amorphous Ga-Zn mixed oxide with a molar Ga-to-Zn ratio of 1:1, 13 O atoms (those within 4 Å of the defect) at an O vacancy (charge 0; the missing O was bonded to 1 Ga and 2 Zn; nearest metals Ga at 1.5 Å, Zn at 1.8 Å, Zn at 2.1 Å, Ga at 2.8 Å and Ga at 3.3 Å) by DFT (r2SCAN) (remark: not checked against measurements; a learned potential made the glass) → mean initial-state O 1s binding-energy shift (relative to the same atoms without the defect) 0.00 eV
amorphous In-Ga-Zn oxide (In:Ga:Zn = 1:4:1), 12 O atoms (those within 4 Å of the defect) at an O vacancy (charge +2; the missing O was bonded to 1 In and 2 Ga; nearest metals In at 1.8 Å, Ga at 2.2 Å, Ga at 2.5 Å, In at 3.2 Å and Ga at 3.5 Å) by DFT (r2SCAN) (remark: not checked against measurements; a learned potential made the glass; includes a lasting rearrangement of the glass; without the cell's charged background, about 0.2 eV higher per unit of positive charge) → mean initial-state O 1s binding-energy shift (relative to the same atoms without the defect) 0.20 eV
amorphous Ga-Zn mixed oxide with a molar Ga-to-Zn ratio of 1:5, 13 O atoms (those within 4 Å of the defect) at an O vacancy (charge 0; the missing O was bonded to 1 Ga and 3 Zn; nearest metals Ga at 1.5 Å, Zn at 1.6 Å, Zn at 2.7 Å, Zn at 2.8 Å and Zn at 3.1 Å) by DFT (r2SCAN) (remark: not checked against measurements; a learned potential made the glass) → mean initial-state O 1s binding-energy shift (relative to the same atoms without the defect) -0.17 eV
amorphous In-Ga-Zn oxide (In:Ga:Zn = 1:1:2), 12 O atoms (those within 4 Å of the defect) at an O vacancy holding one H (charge +1; as H on metal; the missing O was bonded to 2 Ga and 1 Zn; nearest metals Ga at 1.7 Å, Zn at 2.1 Å, Ga at 2.4 Å, Zn at 3.5 Å and Zn at 3.6 Å) by DFT (r2SCAN) (remark: not checked against measurements; a learned potential made the glass; without the cell's charged background, about 0.2 eV higher per unit of positive charge) → mean initial-state O 1s binding-energy shift (relative to the same atoms without the defect) 0.23 eV
amorphous form of Ga2O3, 21 non-hydroxyl O atoms (those within 4 Å of the defect) at an O vacancy holding two H (charge +2; as one H on metal and a hydroxyl; the missing O was bonded to 3 Ga; nearest metals Ga at 1.8 Å, Ga at 1.9 Å, Ga at 2.3 Å, Ga at 3.0 Å and Ga at 3.7 Å) by DFT (r2SCAN) (remark: not checked against measurements; a learned potential made the glass; without the cell's charged background, about 0.2 eV higher per unit of positive charge) → mean initial-state O 1s binding-energy shift (relative to the same atoms without the defect) 0.25 eV
amorphous Ga-Zn mixed oxide with a molar Ga-to-Zn ratio of 1:2, 11 O atoms (those within 4 Å of the defect) at an O vacancy (charge +2; the missing O was bonded to 1 Ga and 3 Zn; nearest metals Ga at 1.8 Å, Zn at 2.2 Å, Zn at 2.3 Å, Zn at 2.3 Å and Zn at 3.1 Å) by DFT (r2SCAN) (remark: not checked against measurements; a learned potential made the glass; without the cell's charged background, about 0.2 eV higher per unit of positive charge) → mean initial-state O 1s binding-energy shift (relative to the same atoms without the defect) 0.47 eV
InGaZnO4 quenched into the amorphous state at 270 K ps⁻¹, 18 O atoms (those within 4 Å of the defect) at an O vacancy with one H 3.6 Å away (charge -1; as H on metal; the missing O was bonded to 2 In and 1 Ga; the metals nearest to the vacant site are Zn at 1.5 Å, In at 1.9 Å, Zn at 2.1 Å, Zn at 2.6 Å and Ga at 3.0 Å) by DFT (r2SCAN) (remark: not checked against measurements; a learned potential made the glass; metals trap two of the electrons, and in HSE06 such forms are almost never as stable as charge +1; includes a lasting rearrangement of the glass; without the cell's charged background, about 0.2 eV higher per unit of positive charge) → mean initial-state O 1s binding-energy shift (relative to the same atoms without the defect) 0.01 eV
amorphous In-Zn mixed oxide with a molar In-to-Zn ratio of 1:5, 15 O atoms (those within 4 Å of the defect) at an O vacancy with one H 2.6 Å away (charge +1; as H on metal; the missing O was bonded to 1 In and 3 Zn; the metals nearest to the vacant site are Zn at 2.4 Å, Zn at 2.6 Å, Zn at 2.7 Å, In at 2.9 Å and Zn at 3.1 Å) by DFT (r2SCAN) (remark: not checked against measurements; a learned potential made the glass; includes a lasting rearrangement of the glass; without the cell's charged background, about 0.2 eV higher per unit of positive charge) → mean initial-state O 1s binding-energy shift (relative to the same atoms without the defect) 0.24 eV
amorphous In-Ga-Zn oxide (In:Ga:Zn = 3:2:1), 12 O atoms (those within 4 Å of the defect) at an O vacancy (charge +2; the missing O was bonded to 3 In and 1 Ga; nearest metals In at 2.3 Å, In at 2.4 Å, Ga at 2.4 Å, In at 2.5 Å and Ga at 3.7 Å) by DFT (r2SCAN) (remark: not checked against measurements; a learned potential made the glass; without the cell's charged background, about 0.2 eV higher per unit of positive charge) → mean initial-state O 1s binding-energy shift (relative to the same atoms without the defect) 0.21 eV
amorphous In-Ga mixed oxide with a molar In-to-Ga ratio of 1:2, 12 O atoms (those within 4 Å of the defect) at an O vacancy holding one H (charge +1; as H on metal; the missing O was bonded to 3 In and 1 Ga; nearest metals Ga at 1.9 Å, In at 2.1 Å, In at 2.3 Å, In at 2.7 Å and In at 3.6 Å) by DFT (r2SCAN) (remark: not checked against measurements; a learned potential made the glass; without the cell's charged background, about 0.2 eV higher per unit of positive charge) → mean initial-state O 1s binding-energy shift (relative to the same atoms without the defect) 0.14 eV
amorphous In-Zn mixed oxide with a molar In-to-Zn ratio of 1:2, 13 O atoms (those within 4 Å of the defect) at an O vacancy holding one H (charge -1; as H on metal; the missing O was bonded to 3 In and 1 Zn; nearest metals In at 2.2 Å, In at 2.2 Å, Zn at 2.3 Å, In at 2.3 Å and In at 3.1 Å) by DFT (r2SCAN) (remark: not checked against measurements; a learned potential made the glass; it may ionize in a larger cell; metals trap two of the electrons, and in HSE06 such forms are almost never as stable as charge +1; without the cell's charged background, about 0.2 eV higher per unit of positive charge) → mean initial-state O 1s binding-energy shift (relative to the same atoms without the defect) 0.00 eV
amorphous In-Zn mixed oxide with a molar In-to-Zn ratio of 5:1, 20 O atoms (those within 4 Å of the defect) at an O vacancy with one H 4.1 Å away (charge +1; as H on metal; the missing O was bonded to 4 In; the metals nearest to the vacant site are In at 2.2 Å, In at 2.3 Å, In at 2.5 Å, In at 2.7 Å and Zn at 2.9 Å) by DFT (r2SCAN) (remark: not checked against measurements; a learned potential made the glass; without the cell's charged background, about 0.2 eV higher per unit of positive charge) → mean initial-state O 1s binding-energy shift (relative to the same atoms without the defect) 0.05 eV
a-InGaZnO (In:Ga:Zn = 2:1:1), 11 O atoms (those within 4 Å of the defect) at an O vacancy (charge +2; the missing O was bonded to 2 In, 1 Ga and 1 Zn; nearest metals In at 2.1 Å, Ga at 2.4 Å, In at 2.7 Å, Zn at 2.7 Å and In at 3.5 Å) by DFT (r2SCAN) (remark: not checked against measurements; a learned potential made the glass; without the cell's charged background, about 0.2 eV higher per unit of positive charge) → mean initial-state O 1s binding-energy shift (relative to the same atoms without the defect) 0.13 eV
amorphous In-Zn mixed oxide with a molar In-to-Zn ratio of 2:1, 11 O atoms (those within 4 Å of the defect) at an O vacancy (charge 0; the missing O was bonded to 3 In and 1 Zn; nearest metals In at 2.0 Å, In at 2.1 Å, In at 2.5 Å, Zn at 2.8 Å and In at 3.0 Å) by DFT (r2SCAN) (remark: not checked against measurements; a learned potential made the glass; it may ionize in a larger cell) → mean initial-state O 1s binding-energy shift (relative to the same atoms without the defect) 0.03 eV
a-InGaZnO (In:Ga:Zn = 2:3:1), 9 non-hydroxyl O atoms (those within 4 Å of the defect) at interstitial H (charge +1; as a hydroxyl; nearest metals In at 2.5 Å, In at 2.6 Å, In at 2.8 Å, In at 2.9 Å and Ga at 3.1 Å) by DFT (r2SCAN) (remark: not checked against measurements; a learned potential made the glass; without the cell's charged background, about 0.2 eV higher per unit of positive charge) → mean initial-state O 1s binding-energy shift (relative to the same atoms without the defect) 0.11 eV
a-InGaZnO (In:Ga:Zn = 2:1:2), 13 O atoms (those within 4 Å of the defect) at interstitial H (charge -1; as H on metal; nearest metals Zn at 1.6 Å, In at 1.9 Å, Ga at 3.4 Å, Zn at 3.5 Å and Zn at 3.5 Å) by DFT (r2SCAN) (remark: not checked against measurements; a learned potential made the glass; usually not the lowest form at this charge; without the cell's charged background, about 0.2 eV higher per unit of positive charge) → mean initial-state O 1s binding-energy shift (relative to the same atoms without the defect) -0.04 eV
a-InGaZnO (In:Ga:Zn = 1:3:6), 17 non-hydroxyl O atoms (those within 4 Å of the defect) at an O vacancy holding two H (charge +2; as one H on metal and a hydroxyl; the missing O was bonded to 1 Ga and 3 Zn; nearest metals Ga at 1.6 Å, Zn at 2.1 Å, Zn at 2.1 Å, Zn at 2.6 Å and In at 3.4 Å) by DFT (r2SCAN) (remark: not checked against measurements; a learned potential made the glass; without the cell's charged background, about 0.2 eV higher per unit of positive charge) → mean initial-state O 1s binding-energy shift (relative to the same atoms without the defect) 0.22 eV
a-InGaZnO (In:Ga:Zn = 3:1:1), 11 non-hydroxyl O atoms (those within 4 Å of the defect) at interstitial H (charge -1; as a hydroxyl; nearest metals Zn at 2.4 Å, Zn at 2.7 Å, In at 2.7 Å, In at 2.9 Å and In at 2.9 Å) by DFT (r2SCAN) (remark: not checked against measurements; a learned potential made the glass; metals trap two of the electrons, and in HSE06 such forms are almost never as stable as charge +1; includes a lasting rearrangement of the glass; without the cell's charged background, about 0.2 eV higher per unit of positive charge) → mean initial-state O 1s binding-energy shift (relative to the same atoms without the defect) -0.03 eV
amorphous Ga-Zn mixed oxide with a molar Ga-to-Zn ratio of 2:1, 12 O atoms (those within 4 Å of the defect) at interstitial H (charge -1; as H on metal; nearest metals Ga at 1.6 Å, Zn at 2.5 Å, Zn at 3.0 Å, Zn at 3.1 Å and Zn at 3.2 Å) by DFT (r2SCAN) (remark: not checked against measurements; a learned potential made the glass; usually not the lowest form at this charge; without the cell's charged background, about 0.2 eV higher per unit of positive charge) → mean initial-state O 1s binding-energy shift (relative to the same atoms without the defect) -0.12 eV